Computed values

| compound | symmetry | case | method | remark | result |
|---|---|---|---|---|---|
| Ca2MgAg3Al4 | P-4m2 | neutral Al-on-Ag antisite (5-fold site), 30-atom cell, from the pure elements | PET-MAD-S 1.6 (machine-learned potential) | - | defect formation energy -0.02 eV |
| Ga$_{2}$SbAs | Cmmm, #65 | - | DFT-PBEsol | - | energy of formation -0.13 eV per atom |
| Hf$_{3}$Ir$_{3}$Co$_{3}$Al$_{2}$In | Imm2, #44 | - | DFT-HSE06 | - | volume 15.5 Å³ per atom |
| CoNiCu | P4mm | - | DFT-PBEsol | - | density of states within about 0.2 eV of the Fermi level 1.066 states/eV per atom; spin polarisation near the Fermi level -66.24 %; shear modulus (Hill average) 89.36 GPa; Young's modulus (Hill average) 234.7 GPa; elastic constant C11 363.6 GPa; elastic constant C12 102.9 GPa |
| HfPd$_{6}$Ag | P4/mmm, #123 | Mg dopant on an Ag site, 1 out of 4 | DFT-r2SCAN | - | substitution energy -1.67 eV |
| LaRhNiGa$_{2}$ (100) surface | P4/nmm, #129 | d$_{slab}$ = 4.3 Å | r2SCAN+rVV10 | - | theoretical band gap 0.00 eV |
| D03 Fe$_{3}$Ga | - | Si dopant on a Fe site (next to 8 Fe), Si doping level: 16.7% | TM | - | density of states within about 0.4 eV of the Fermi level 0.742 states/eV per atom; spin polarisation near the Fermi level 28.09 %; net spin moment of the cell 2.499 μB; largest spin moment on one atom 2.295 μB |
| Hf3Sb | P1 | Sn substituting for Sb, 1 in 8 | PET-OMat-S (machine-learned potential) | - | substitution energy 0.52 eV |
| LaAu$_{2}$GaSn (100) surface | P4/nmm, #129 | d$_{slab}$ = 9.1 Å | MACE-MPA-0 (machine-learned potential) | - | surface energy 0.76 J/m² |
| Rh$_{2}$PtIn | I4/mmm, #139 | neutral In-on-Pt antisite defect, 32-atom host supercell, chemical potentials taken from the elemental phases | vdW-DF-cx | doubtful: it includes the strain energy of another functional's geometry | defect formation energy -0.53 eV |
| Sr$_{2}$SbBr (101) surface | I4$_{1}$/amd, #141 | d$_{slab}$ = 11.6 Å | HISS+SOC | - | electron affinity 1.49 eV |
| Nb$_{5}$Si$_{2}$P | Fmmm, #69 | neutral P-on-Si antisite defect, 32-atom host supercell, chemical potentials taken from the elemental phases | WC | doubtful: it includes the strain energy of another functional's geometry | defect formation energy -0.47 eV |
| V$_{3}$Zn$_{2}$N (001) surface | P4$_{1}$32, #213 | d$_{slab}$ = 8.1 Å | DFT-HSE06 | doubtful: the k-mesh, or the interpolation on it, may be too coarse | work function 4.05 eV |
| Y$_{2}$MnSe$_{4}$ | I4$_{1}$/amd, #141 | Fe dopant on a Mn site, 1 out of 4 | DFT-PBEsol | - | substitution energy 1.06 eV |
| Rh$_{4}$NiZn (010) surface | C2/m, #12 | d$_{slab}$ = 3.9 Å | DFT (LDA) | - | net moment 0.25 μB per atom |
| AsP3 | R3m | neutral As vacancy, 64-atom cell, As-rich | BEEF-vdW | doubtful: it includes the strain energy of another functional's geometry | defect formation energy 1.82 eV |
| InSb$_{2}$Te$_{4}$ | R-3m, #166 | - | r2SCAN+D3(BJ) | - | volume 31.4 Å³ per atom |
| NaAcTe$_{2}$ | - | (11-20) film, roughly 9 Å in thickness, a {110} face of the cubic parent, outermost actinium substituted with lanthanum | DFT-PBEsol | - | mean distance to the nearest neighbour 3.110 Å; height between the outermost atoms 7.220 Å; distance from a replaced site to the nearest atom of the rest of the film 3.070 Å |
| TaIrZn2 | I-4m2 | (100) surface, 10.4 Å film | PET-OMat-S (machine-learned potential) | - | surface energy 1.73 J/m² |
| V12AlSn3 | Fm-3 | - | optB88-vdW | doubtful: it includes the strain energy of another functional's geometry | energy of formation -0.08 eV per atom |
| Mg$_{2}$BrI$_{3}$ | Pm, #6 | sheet, 2 monolayers | r2SCAN+rVV10 | - | mean electron mass 0.42 electron masses |
| Pt$_{9}$ZnIn$_{2}$ | P4/mmm, #123 | Cd dopant on an In site, 1 out of 4 | MS1 | - | density of states within about 0.4 eV of the Fermi level 0.708 states/eV per atom |
| TaMn$_{2}$Si (110) surface | Fm-3m, #225 | d$_{slab}$ = 8.2 Å | DFT-PBEsol | - | surface energy 2.70 J/m² |
| Sr2Ca2Sn3PbTe8 | C2/m | - | DFT-HSE06 | - | energy of formation -1.06 eV per atom |